1. tetragonal SrAu₂SnGe [P4/nmm]: r2SCAN states at the Fermi level 0.34 per eV per atom
2. tetragonal YSc₄Ag₅ [P4/mmm]: r2SCAN nearest neighbours (Sc–Ag) 2.92 Å, nearest neighbours (Y–Ag) 3.15 Å
3. monoclinic RbLiBi₂Mo₄O₁₆ [C2/c]: r2SCAN mean electron mass 2.50 electron masses
4. tetragonal (H₅O₂)₂(SeO₄) [P4̄2₁c]: r2SCAN r2SCAN gap without the coupling 5.15 eV
5. monoclinic Cs₂UCl₂F₄ [C2/m]: r²SCAN+U volume 27.2 Å³ per atom
6. hexagonal Zr₄Ga₃ [P6/mmm]: r2SCAN reflectance (450 nm) 49 %, reflectance (550 nm) 57 %, reflectance (633 nm) 55 %, reflectance (650 nm) 55 %
7. monoclinic Ba₇Ag₄Au [Cm]: r2SCAN volume 43.2 Å³ per atom
8. orthorhombic Rb₂CuTaSe₄ [Fddd]: r²SCAN+rVV10 electrons per atom (filled shells, Rb 4p) 6.0, band centre from the valence band top (filled shells, Rb 4p) -10.77 eV, electrons per atom (filled shells, Cu 3d) 9.7, band centre from the valence band top (filled shells, Cu 3d) -1.78 eV, electrons per atom (filled shells, Ta 5d) 3.8, electrons per atom (filled shells, Se 4p) 4.7
9. hexagonal ZnSc₄N₂S [P6̄m2]: r2SCAN field gradient Vzz (Zn) -10.1 ×10²¹ V/m², field gradient's asymmetry (Zn) 0.00, quadrupole coupling size (Zn) 29.9 MHz, highest NQR line (Zn) 8.97 MHz, field gradient Vzz (N) 0.09 ×10²¹ V/m², field gradient's asymmetry (N) 0.00
10. Mg4RhAg3 [P4/mmm]: r2SCAN (remark: metallic, and in good metals electrons carry most of the heat) bulk over shear modulus 1.99, longitudinal sound speed 4.62 km/s, transverse sound speed 2.53 km/s, mean sound speed 2.83 km/s, Debye temperature 326 K, minimum lattice thermal conductivity 0.81 W/(m K)
11. monoclinic Ac₂MnSbS₆ [P2₁/c]: r2SCAN magnetisation 0.20 T, spin polarisation at Fermi level 21 %
12. tetragonal Ba₂SrBN₃ [P4/mmm]: r2SCAN bulk over shear modulus 4.20, longitudinal sound speed 4.16 km/s, transverse sound speed 1.77 km/s, mean sound speed 2.00 km/s, Debye temperature 220 K, minimum lattice thermal conductivity 0.58 W/(m K)